DFT results

Task: estimate the r2SCAN result for Cs3CaHg2F9 in P-3m1, #164.
Answer: splitting of the top two valence bands 0.00 eV

Q: What does r²SCAN+rVV10 give for CH3CsN2O in P212121, #19?
A: The splitting of the top two valence bands is 0.00 eV.

Task: estimate the r²SCAN+rVV10 result for Rb2PdCl4 in P4/mmm, #123.
Answer: splitting of the top two valence bands 0.00 eV

Task: estimate the r2SCAN result for LaYO3 in Ibca, #73.
Answer: splitting of the top two valence bands 0.00 eV